Task: estimate the DFT-PBE result for CoRuSi₄ (P4/mmm) (at a pressure of 4 GPa).
Answer: ΔV/V -2.220 %

Task: estimate the DFT-PBEsol result for VHf (P-6m2) (at a pressure of 5 GPa).
Answer: ΔV/V -3.758 %

Q: What does DFT-PBE give for Zr₂HfGeO₈ (P-4m2) (at a pressure of 5 GPa)?
A: The ΔV/V is -2.995 %.

Q: What does DFT-r2SCAN give for SnAl₂MgO₆ (R32) (at a pressure of 4 GPa)?
A: The ΔV/V is -1.974 %.

Task: estimate the DFT-PBEsol result for VMoN₂ (P4/mmm) (at a pressure of 20 GPa).
Answer: ΔV/V -4.974 %

Q: What does r2SCAN+D3(BJ) give for Ga6Al2TeSe7 (P3m1) (at 8 GPa)?
A: The ΔV/V is -14.31 %.

Q: What does DFT-PBE give for MoWO5 (I4mm) (at 15 GPa)?
A: The ΔV/V is -12.69 %.

Task: estimate the DFT-PBE result for bismuth-I (at a pressure of 3 GPa).
Answer: ΔV/V -7.845 %

Q: What does rev-vdW-DF2 give for Si₂SeCTe₅ (P3m1) (at a pressure of 2 GPa)?
A: The ΔV/V is -4.219 %.

Q: What does DFT-PBE give for Zr2Ge2TeO (P4mm) (at 2.5 GPa)?
A: The ΔV/V is -2.404 %.

Q: What does PBE+D3(BJ) give for PbGePAs (R3m) (at a pressure of 8 GPa)?
A: The ΔV/V is -16.59 %.

Task: estimate the DFT-PBE result for ordered Ge₀.₅Si₀.₅O₂ (P6₃) (at a pressure of 12 GPa).
Answer: ΔV/V -16.88 %

Q: What does DFT-PBE give for InAg₂ (P6₃/mmc) (at a pressure of 10 GPa)?
A: The ΔV/V is -9.783 %.

Q: What does r2SCAN+D3(BJ) give for MgSn₅O₆ (P4mm) (at a pressure of 2 GPa)?
A: The ΔV/V is -5.785 %.

Task: estimate the DFT-r2SCAN result for InBSb₂ (R3m) (at a pressure of 1 GPa).
Answer: ΔV/V -1.775 %

Task: estimate the DFT-r2SCAN result for Co4GeSi3 (R3) (at 3 GPa).
Answer: ΔV/V -1.261 %

Q: What does DFT-PBEsol give for NbSiC₂ (P6₃mc) (at a pressure of 10 GPa)?
A: The ΔV/V is -4.463 %.

Q: What does DFT-PBE give for VTaS₅ (I4mm) (at a pressure of 1.5 GPa)?
A: The ΔV/V is -2.828 %.

Task: estimate the DFT-PBE result for ordered K₀.₈Na₀.₂Cl (I4/m) (at a pressure of 2 GPa).
Answer: ΔV/V -8.727 %

Task: estimate the DFT-PBE result for Al₄CuPt (P4/mmm) (at a pressure of 6 GPa).
Answer: ΔV/V -4.993 %

Task: estimate the rev-vdW-DF2 result for SnCdS₂ (P4mm) (at a pressure of 1 GPa).
Answer: ΔV/V -4.077 %

Q: What does PBE+D3(BJ) give for In3GaSe2S2 (P3m1) (at 3 GPa)?
A: The ΔV/V is -7.668 %.

Task: estimate the DFT-PBEsol result for TiZrSr₂O₆ (P4/mmm) (at a pressure of 2 GPa).
Answer: ΔV/V -1.131 %

Task: estimate the PBE+D3(BJ) result for MoReSe4 (P-6m2) (at 6 GPa).
Answer: ΔV/V -8.036 %

Q: What does DFT-PBE give for NiMnPtPdCo₂Fe₂ (R3m) (at a pressure of 6 GPa)?
A: The ΔV/V is -3.196 %.

Task: estimate the DFT-PBEsol result for ZrBaO₂Se (P4/mmm) (at a pressure of 5 GPa).
Answer: ΔV/V -4.291 %

Q: What does DFT-PBEsol give for tetragonal zirconia (at a pressure of 2.5 GPa)?
A: The ΔV/V is -1.279 %.

Task: estimate the DFT-PBE result for wurtzite beryllium sulfide (at a pressure of 20 GPa).
Answer: ΔV/V -14.69 %

Task: estimate the DFT-PBEsol result for ZrNbCN (P4/mmm) (at a pressure of 16 GPa).
Answer: ΔV/V -4.850 %

Q: What does PBE+D3(BJ) give for Sn₃S₅Se (P3m1) (at a pressure of 1 GPa)?
A: The ΔV/V is -3.072 %.

Task: estimate the DFT-PBE result for Ga2Al3P5 (I-4m2) (at 6 GPa).
Answer: ΔV/V -6.295 %

Q: What does DFT-PBEsol give for Au4C3 (R-3m) (at 2.5 GPa)?
A: The ΔV/V is -1.771 %.